Ag<sub>3</sub>CuNi<sub>2</sub>Sn<sub>2</sub> (P-4m2) by BLYP → density of states within about 0.2 eV of the Fermi energy 0.443 states/eV per atom
MoV<sub>3</sub>O<sub>8</sub> (C2/m) by r²SCAN → density of states within about 0.4 eV of the Fermi energy 0.409 states/eV per atom, spin polarization near the Fermi level 94.21 %, maximum local spin moment 1.206 Bohr magnetons
SnSi<sub>3</sub>O<sub>8</sub> (R3m) by PBEsol → V/N 19.7 Å3/atom
face-centered cubic iridium, at 5 GPa by rSCAN → density of states within about 0.2 eV of the Fermi energy 0.877 states/eV per atom, average Fermi velocity 8.224 10⁵ m/s